First-principles data

Formula; Symmetry; System; Method; Remark; Result
KAg2; No. 194; -; PET-MAD-S 1.6 (machine-learned potential); -; cell volume per atom 24 Å³/atom
Pb3O4; No. 55; selenium-for-lead substitution (Se_Pb) (site 1 of 2), 1 of 12 replaced; HSE06; -; ΔE_sub 0.9 eV
Cs2NpBr6; No. 225; -; r²SCAN; doubtful; calculated energy gap 0.0 eV
Ta4FeCo; No. 97; -; SevenNet-0 (machine-learned potential); -; "C44 44.77 GPa; polycrystalline Poisson's ratio ν (Hill average) 0.408; speed of sound (longitudinal, polycrystalline) 4.395 km s⁻¹; transverse acoustic velocity v_T in polycrystalline form 1.729 km s⁻¹; θ_D^el 233.6 K"
stannite-type Cu2ZnGeTe4; -; substitutional B on the Cu site, substitution level 1/8; r²SCAN; -; calculated HOMO-LUMO gap 0.000 eV
HfTaVC2; No. 160; -; r²SCAN; -; "cell parameter a 3.129 Å; length of lattice vector c 22.09 Å"
LaAuSi(11-20) surface; No. 187; 8.6 Å thick layer; r²SCAN; -; "mean nearest-neighbour (NN) spacing 2.681 Å; film thickness t from the outermost nuclear positions 6.503 Å; shortest interatomic distance d_min 2.463 Å"
In2Ga3Al2N7; No. 8; neutral missing nitrogen atom (V_N) (next to 3 Ga and 1 In), 42-atom cell, chemical potentials of the pure elements; PBEsol; -; energy of formation 2.9 eV
Hf3ZrTaS10; P3m1; neutral S vacancy (site 4 of 10), 45-atom cell; HISS; -; density of states within about 0.4 eV of the Fermi energy 0.145 states/eV per atom
ordered CaTlSBr0.75Cl0.25; No. 160; -; vdW-DF-C09; doubtful: it includes the strain energy of another functional's geometry; E_form -1.8 eV per atom
V2WSi2(100) surface; No. 127; 16.1 Å thick layer; PET-OMAD-S (machine-learned potential); -; surface energy 2.6 J m-2
PdIn2(010) surface; No. 70; 12.3 Å thick layer; r²SCAN; -; surface energy 0.8 J m-2
Ca4In3; No. 148; -; PET-OMat-S (machine-learned potential); -; "Voigt–Reuss–Hill shear modulus 14.30 GPa; VRH-averaged elastic modulus E 37.23 GPa; C11 58.03 GPa; C12 21.46 GPa; C13 14.90 GPa; C33 63.53 GPa"
Sc2NiAl8; No. 123; -; HSE06; -; density of states within about 0.4 eV of the Fermi energy 0.265 states/eV per atom
Ti2ZnSn; No. 139; -; PBEsol; -; θ_D^el 398.9 K
TiTa3; No. 123; -; r2SCAN+SOC; -; density of states within about 0.4 eV of the Fermi energy 1.448 states/eV per atom